DFT results

Ca-Cu-Zn-Sn compound CaCuZnSn₂ (I4̄m2, No. 119) | DFT-r2SCAN | d_NN(Cu–Sn): 2.65 Å | d_NN(Zn–Sn): 2.65 Å | d_NN(Ca–Sn): 3.41 Å
TiV2Cr (P4/mmm) | DFT-r2SCAN | d_NN(V–Cr): 2.56 Å | d_NN(Ti–V): 2.73 Å
neodymium yttrium bromide (NdYBr₅) (P2₁/m, No. 11) | r2SCAN+rVV10 | d_NN(Y–Br): 2.86 Å | d_NN(Nd–Br): 2.98 Å
Mn-Pd-Zn-Ga compound MnPdZnGa (F4̄3m, No. 216) | DFT-r2SCAN | d_NN(Mn–Ga): 2.65 Å | d_NN(Mn–Zn): 2.65 Å | d_NN(Pd–Zn): 2.65 Å